formula & space group & case & functional & result \\
\hline
CaNi2O5 & Pmmn & - & DFT (r2SCAN) & lattice constant a 3.633 Å; lattice constant b 10.40 Å; lattice constant c 5.412 Å \\
Sc4C2F3 & - & N replacing C (NC) in a sheet, on 1 of 8 sublattice sites & DFT (r2SCAN) & lattice constant a 3.281 Å; height between the outermost atoms 10.27 Å; mean distance from the doped site to its 6 nearest neighbours 2.241 Å; change in area per atom -0.187 % \\
MgZr12Al3 & P4/mmm & Pb replacing Al (PbAl) (site 2 of 2), on 1 of 6 sublattice sites & DFT (r2SCAN) & lattice constant a 4.424 Å; lattice constant c 17.62 Å; mean distance from the doped site to its 12 nearest neighbours 3.151 Å; change in volume per atom 1.115 % \\
Zr2Pt3NiSi4 & P-4m2 & - & DFT (r2SCAN) & lattice constant a 3.837 Å; lattice constant c 10.58 Å \\
BaSnBi2 & - & (001) film, about 9 Å thick (on the ordered crystal's own axes) & DFT (PBEsol) & lattice constant a 4.827 Å; lattice constant b 12.32 Å; mean distance to the nearest neighbour 3.166 Å; height between the outermost atoms 7.771 Å \\
Na3TeH & P6_3/mmc & P replacing Te (PTe), on 1 of 6 sublattice sites & DFT (r2SCAN) & lattice constant a 6.610 Å; lattice constant c 5.458 Å; mean distance from the doped site to its 12 nearest neighbours 3.282 Å; change in volume per atom -2.059 % \\
MnCoPt2Ni2 & P2/m & - & DFT (r2SCAN) & lattice constant a 4.438 Å; lattice constant b 2.713 Å; lattice constant c 6.451 Å; density 13.31 g/cm³; mean distance to the nearest neighbour 2.578 Å; β of the conventional cell 93.34 ° \\
Ti2TaCo3 & P4/mmm & - & DFT (PBEsol) & lattice constant a 2.877 Å; lattice constant c 9.355 Å \\
VSnS2Se2 & P-3m1 & Sb replacing Sn (Sb_Sn), on 1 of 4 sublattice sites & r2SCAN+D3(BJ) & lattice constant a 3.560 Å; lattice constant c 11.99 Å; mean distance from the doped site to its 6 nearest neighbours 2.581 Å; change in volume per atom 0.328 % \\
LiTlZnSe2 & C2/m & - & hybrid DFT (HSE06) & lattice constant a 13.69 Å; lattice constant b 4.181 Å; lattice constant c 10.67 Å; density 5.865 g/cm³; mean distance to the nearest neighbour 2.635 Å; β of the conventional cell 126.3 ° \\
Ba2AgCu & Pmc2_1 & La replacing Ba (LaBa) (next to 4 Ag and 3 Cu), on 1 of 16 sublattice sites & DFT (r2SCAN) & lattice constant a 4.766 Å; lattice constant b 6.546 Å; lattice constant c 8.633 Å; mean distance from the doped site to its 7 nearest neighbours 3.320 Å; change in volume per atom -1.472 % \\
La3Zn2Sn2 & Immm & - & DFT (r2SCAN) & lattice constant a 4.474 Å; lattice constant b 4.632 Å; lattice constant c 19.38 Å \\